Task: estimate the DFT-PBE result for NiCoSi (P3m1, trigonal).
Answer: E<sub>f</sub> -0.45 eV atom⁻¹

Q: What does optB88-vdW give for CaC2-type barium dioxide (uniaxial [100] strain of +2%, laterally clamped)?
A: The m<sub>e</sub>* is 0.58 m₀.

Q: What does DFT-PBEsol give for RhBa<sub>3</sub>SbO<sub>7</sub> (I4mm, tetragonal)?
A: The theoretical density is 6.923 g/cm3, the mean distance to the closest neighbouring atom is 2.174 Å, the a is 4.070 Å, the lattice parameter c is 21.68 Å and the average of the 6 shortest interatomic distances from the Sb site is 2.021 Å.

Q: What does vdW-DF-C09 give for Ru<sub>3</sub>Ta (Pm-3m, cubic)?
A: The cell volume per atom is 14.4 Å³/atom.

Task: estimate the rev-vdW-DF2 result for tantalum diarsenide (I4/mmm, tetragonal).
Answer: E<sub>f</sub> -0.20 eV atom⁻¹

Q: What does DFT-PBEsol give for a freestanding sheet of Zr<sub>3</sub>S<sub>5</sub>Se?
A: The mean distance to the closest neighbouring atom is 2.555 Å, the thickness d from the bottommost to the topmost atom is 3.085 Å, the a is 3.652 Å and the average of the 6 shortest interatomic distances from the Zr site is 2.570 Å.

Q: What does PET-MAD-S 1.6 (machine-learned potential) give for AuTlTe2 (I-4m2)?
A: The cell volume per atom is 30.9 Å³/atom.

Task: estimate the DFT-HSE06 result for La2AsF2Cl (P4mm).
Answer: computed minimum vertical band gap 0.866 eV